DFT results

With PBE, we obtain for HgLaTe2 (R-3m) (on the lattice of KLaTe2) a DOS within ~0.2 eV of EF of 0.647 states/eV per atom and an average vF of 3.431 10⁵ m/s.
Calculations on CuBr-IV (+0.75% biaxial strain in the (001) plane) with HSE06 (remark: doubtful: the cell may not be fully relaxed) yield a calculated smallest valence-to-conduction band gap at the same k-point of 2.446 eV. When unstrained CuBr (sphalerite, F-43m) is measured, the band gap is 2.96 eV (298 K).
With PET-OMat-S (machine-learned potential), we obtain for hexagonal Au2CoSn (P-6m2) (remark: not the ground state; doubtful: it relaxed to a cell whose proportions differ from the given one's by over 8%) a min. optical phonon freq. at Γ (imag. as negative) of 63.86 cm⁻¹.
Calculations on hexagonal Mn6GaSn (P-6m2) with r²SCAN (remark: doubtful: it includes the strain energy of another functional's geometry) yield an enthalpy of formation of 0.20 eV atom⁻¹.
With PET-OMAD-S+D3(BJ) (machine-learned potential), we obtain for wurtzite InP (P63mc) (+1% biaxial strain in the (0001) plane) a total energy per atom referenced to zero strain of 2.058 meV per atom and an average in-plane stress (tensile positive) of 1.325 GPa.
With GW (G0W0 from PBE), we obtain for Mg2SSe (P4/mmm) (+1.5% uniaxial strain along [110], other dimensions held) a calculated smallest valence-to-conduction band gap at the same k-point of 3.492 eV.
Calculations on tetragonal ZnSnAs2 (P-4m2) with PBEsol yield a density of 5.534 g/cm3, a mean distance to the closest neighbouring atom of 2.492 Å, a lattice constant a of 4.157 Å, a length of lattice vector c of 5.799 Å and a minimum Sn–neighbor distance d_min of 2.629 Å. Measurements on ZnSnAs2 (I-42d) find a density of 5.53 g/cm³ (298 K, pycnometry).
With PBE, we obtain for HoFe4As12 (Im-3) a V/N of 17.0 Å³/atom.